DFT results

According to PBE0-D3(BJ), gaseous Zn(SiMe3)2 has a r(Zn-Si) between the central atom and the ligand of 2.398 angstrom, an IAO atomic charge at the Zn centre of 0.89 e and a net Bader charge on the Zn center of 0.22 e.
At the ωB97X-D3(BJ) level, the silyl-transfer reaction Zn(CH3)2 + Si2H6 → Zn(SiH3)(CH3) + SiH3CH3 in the gas phase shows a r_Zn–Si (new bond in product 1) of 2.36 angstrom, a Mayer bond order between the newly bonded Zn and Si atoms in the first product of 0.93, a Hirshfeld charge of Zn in the first product of 0.41 e, a r(Si–C) for the bond formed in the second product of 1.87 angstrom, a Mayer bond order (MBO) of the newly formed Si–C bond in the second product of 1.10 and a Hirshfeld charge of the silicon atom in the second product of 0.31 e.
At the PBE0-D3(BJ) level, gaseous Zn(SiH3)Cl shows a r(Zn-Si) between the central atom and the ligand of 2.327 angstrom, a r(Zn-Cl) between the central atom and the ligand of 2.099 angstrom, an IAO atomic charge at the Zn centre of 1.10 e and a net Bader charge on the Zn center of 0.58 e.
According to ωB97X-D3(BJ), gaseous Zn(SiMe3)⁻ (singlet, anion of: (trimethylsilyl)zinc) has a distance between the zinc and silicon atoms of 2.681 angstrom.
At the ωB97X-D3(BJ) level, gaseous Zn(SiH3)⁺ (singlet, cation of: (silyl)zinc) shows a distance between the zinc and silicon atoms of 2.455 angstrom.